Simulation summary

DFT (LDA) gives the (110) surface plane of ZnHf5 in P4/mmm, #123 (slab thickness = 8.9 Å) (remark: doubtful: it includes the strain energy of another functional's geometry) a specific surface energy of 2.09 J m⁻².
DFT-PBEsol predicts that GaNi14Ir in Amm2, #38 has a DOS within ~0.4 eV of E_F of 1.495 states/eV per atom, a spin polarization near E_F of -47.99 % and a largest single-site spin moment (m_max) of 0.678 Bohr magnetons.
DFT-r2SCAN predicts that Ni3Cu2Pt2Rh in C2/m, #12 has a DOS within ~0.4 eV of E_F of 1.255 states/eV per atom and a mixing enthalpy with respect to I4/mmm RhPt2Cu5 and I4/mmm RhPt2Ni5 of 29.57 meV/atom.
TM predicts that Cu4As4ClF19 in P1, #1 (remark: not the ground state; doubtful: the moment doesn't fit the electron count, so bands are partly filled on this k-mesh) has a largest single-site spin moment (m_max) of 0.746 Bohr magnetons.